DFT results

[Boltzmann equation in PET-MAD, on a structure that the potential relaxed and DFT didn't] La4O4TeS [P4/mmm], temperature: 300: relative weight of the Wigner coherence term in κ_lat at 300 K (BTE with an ML interatomic potential) = 3 %, four-phonon scattering fraction for heat-carrying phonons at 300 K (BTE, MLIP) = 11 %, mean free path above which phonons carry half of the heat at 300 K (Boltzmann transport, machine-learned potential) = 11.3 nm